cubic Sc₂O₃ (Ia3̄), hydrogen–fluorine complex (Hᵢ–F_O), charge state 0 by DFT-r2SCAN (remark: such values missed their lab check, which had only other elements) -> initial-state Sc 2p binding-energy shift from the perfect crystal (one atom 3.8 Å from the defect's centre) -0.03 eV, initial-state Sc 2p binding-energy shift from the perfect crystal (one atom 6.1 Å from the defect's centre) -0.20 eV